PET-MAD-S 1.6 (machine-learned potential) run on ScAlN2 (space group C2/m), substitutional Si impurity at the Al site (Si_Al), +1% biaxial strain in the (001) plane (cubic {311}), 1 in 8 substituted finished: substitution energy = 1.76 eV
DFT-PBE run on Ga2NP (space group P3m1), S substituting for N, under -2% of biaxial strain in the (0001) plane, 11.1% S finished: lattice constant a = 3.484 Å, lattice constant c = 6.015 Å, mean distance from the doped site to its 4 nearest neighbours = 2.418 Å, change in volume per atom = 1.006 %